PET-OMat-S (machine-learned potential) run on Hf6NO (R-3) finished: compression modulus = 144 GPa
MACE-MPA-0+D3(BJ) (machine-learned potential) run on LaBr3 (R-3) finished: compression modulus = 8 GPa
PET-OMAD-S (machine-learned potential) run on Au₂AgCu₂In₂ (C2/m) finished: compression modulus = 94 GPa
MACE-MPA-0 (machine-learned potential) run on Cr₈Ni (I4/mmm) finished: compression modulus = 170 GPa
DFT-PBEsol run on Sr₂CaIrS₆ (P2₁/c) finished: compression modulus = 56 GPa
DFT-PBEsol run on GaAl₃SbPAs₂ (Imm2), 100% unlike-species pairs, Imm2 ordering finished: compression modulus = 69 GPa
PET-OMat-S (machine-learned potential) run on Au5NiSb (P4/mmm) finished: compression modulus = 105 GPa
PET-OMat-S (machine-learned potential) run on K₂FeSe₂ (Ibam) finished: compression modulus = 20 GPa
PET-OMat-S+D3(BJ) (machine-learned potential) run on LiHg₂GaSe₄ (I-4) finished: compression modulus = 43 GPa
HSE06+D3 run on In₂SeS (Cm) (remark: doubtful: it relaxed to a cell whose proportions differ from the given one's by over 8%) finished: compression modulus = 22 GPa
MACE-MPA-0 (machine-learned potential) run on ScPt2Pb (Cmcm) finished: compression modulus = 90 GPa
DFT-PBEsol run on CaAl₂As₂ (P6₃/mmc), same cell size and shape as CaTl₂As₂ finished: compression modulus = 24 GPa
DFT-PBEsol run on Ti4Ga3Al (Pmm2) finished: compression modulus = 126 GPa
PET-MAD-S 1.6 (machine-learned potential) run on CaLa₃Pt₂Si₂ (P-1) finished: compression modulus = 60 GPa
DFT-PBEsol run on CrB-type YGe (Cmcm) finished: compression modulus = 87 GPa
MACE-MPA-0 (machine-learned potential) run on CrRh₄ (I4/m) finished: compression modulus = 259 GPa